When rhombohedral Au2 Br6 Ru1 (R-3) (cell parameters taken from Ag₂RuBr₆) is calculated with r2SCAN, the density of states within about 0.2 eV of the Fermi energy is 0.721 states/eV per atom, the spin polarization near the Fermi level is -56.80 % and the maximum spin magnetic moment on a single atom is 0.698 μ_B.